First-principles data

According to PBE, a titanium-on-hafnium substitution in a sheet of HfSe₂ (1 in every 12 substituted) has an ionization potential of 5.38 eV. At the PBEsol+D3(BJ) level, the (110) 3C-SiC surface (No. 216) (7.7 Å thick hydrogen-passivated film) shows an ionization potential of 5.10 eV. At the PBEsol level, the (010) monoclinic ordered Na₀.₅Li₀.₅S surface (No. 12) (film thickness 9.2 Å) shows an ionization potential of 4.89 eV. According to HSEsol, the (001) Ge surface (5.8 Å thick hydrogen-passivated film) has an ionization potential of 5.53 eV.